Compound	Symmetry	System	Functional	Work function [eV]
ScTe	Fm-3m	(100) surface	r2SCAN	3.47
ErScZr2Ru4(1 1 0)	P4/mmm, no. 123	-	r2SCAN	3.98
YSc2O4(1 3 0)	Cmcm, no. 63	-	r2SCAN	2.64
SnBi2Sb2	R-3m	(20-25) surface	r2SCAN+rVV10	4.64
Zr2Co6B(2 1 1)	Fm-3m, no. 225	-	r2SCAN	4.11
Pt2Al(1 1 1)	Fm-3m, no. 225	-	r2SCAN	5.23
LiGa6Si(0 1 0)	Cmc21, no. 36	-	r2SCAN+rVV10	4.82
BaAg4Al4	I422	(100) surface	r2SCAN	2.96
SrNi2Si(10-17)	R-3m, no. 166	spin polarization neglected	r2SCAN	2.74
WNiB2(1 1 0)	Pmma, no. 51	spin polarization neglected	r2SCAN	4.95
Ni3Ge4(2 0 -1)	C2/m, no. 12	spin polarization neglected	r2SCAN	4.50
BeAl3(3 1 0)	Pm-3m, no. 221	-	PBEsol	4.29
fluorite-type TmH2(1 1 0)	-	-	PBEsol	2.31
MnFeSi2(2 1 1)	Fm-3m, no. 225	-	r2SCAN	4.57
Pd2In2Ga(11-20)	P-3m1, no. 164	-	r2SCAN	4.49
Sc4Ru5In(01-18)	R-3m, no. 166	-	r2SCAN	3.47